compound, symmetry, system, method, remark, result
BaPt, "P63/mmc, #194", "(11-20) slab, 10.0-Å-thick slab", HSE12, -, calculated bandgap energy 0.00 eV
Zr3S2Se4, C2/m, -, rVV10, without LO-TO splitting, ω_max(Γ) 291 cm^-1